HMg2Sb (space group P2_1/m) / r2SCAN / distance to the convex hull 58 meV per atom / cohesive energy (E_coh) 2.44 eV/atom / D_calc 3.16 g/cm³ / formation energy with SOC -0.364 eV/atom
CaCrOTe2 (space group C2/m) / r2SCAN / ΔHf -1.5 eV/atom
Rb2S4TmY (space group P2/m) / r2SCAN+rVV10 / effective electron mass in the b direction 0.50 m_e / electron effective mass at 4° from the a axis 0.52 m_e / me* (4° from c*) 0.69 m_e
Ag4Se2Te (space group P1) / r2SCAN / electron effective mass along a direction 8° from [1−11] 0.18 m_e / electron effective mass along a direction 16° from [1−1−1] 0.21 m_e / electron effective mass along a direction 13° from [110] 0.50 m_e
Ti3V2As3 (space group P63/mcm) / r2SCAN / DOS(EF) 0.67 per eV per atom
Ba2O6RhSb (space group Fm-3m) / r2SCAN / perceptual lightness L* 52 / CIELAB a* (+ red, − green) -3 / CIELAB b* (+ yellow, − blue) -3 / C* value in CIELAB color space 4
Ga7Mg3Pd2 (space group R-3m) / r2SCAN / average Bader volume per Mg atom 7.3 Å^3 / average Bader volume per Pd atom 21.7 Å^3 / average Bader volume per Ga atom 20.5 Å^3
Pb2O3 (space group Pmn21) / r2SCAN / D_calc 10.5 g/cm³ [measured: Pb2O3 (P21/c): density = 10.05 g/cm³ (298 K)]
NiPd3 (space group Cmcm) / r2SCAN / avg. Bader charge (Ni) 0.35 e / avg. Bader charge (Pd) -0.12 e
Al2CrS4 (space group Fd-3m) / r2SCAN / ΔHf -1.1 eV/atom
FeO2Sb (space group R-3m) / r2SCAN+U / largest local spin moment inside an integration sphere 3.87 μB
C2CaFeIr (space group Cm) / r2SCAN / DOS(EF) 0.23 per eV per atom
Pt2SnY (space group Cmcm) / r2SCAN / average Bader volume per Y atom 14.2 Å^3 / average Bader volume per Pt atom 23.9 Å^3 / average Bader volume per Sn atom 18.6 Å^3
BaLaN4Re (space group P2_1/m) / r2SCAN / absolute value of the nuclear quadrupole coupling constant of lanthanum 57.2 MHz / highest pure quadrupole resonance frequency of lanthanum 11.7 MHz / main component Vzz of the EFG tensor at Re -13.8 ×10²¹ V/m² / ηQ(Re) 0.01 / absolute value of the nuclear quadrupole coupling constant of rhenium 649 MHz / highest pure quadrupole resonance frequency of rhenium 195 MHz
Pd3Ag3Au2 (space group Pmmm) / r2SCAN / DOS at EF with SOC 0.32 per eV per atom
Ta2VW (space group Fm-3m) / r2SCAN / net spin moment 0.0 μ_B/atom